DFT results

P-for-Ta substitution in amorphous Ta2N (mean over sites) was studied in PBEsol on r2SCAN geometries (remark: not checked against measurements; a learned potential made the glass), where its E_sub with μ_P and μ_Ta set to the bulk elements equals 0.96 eV.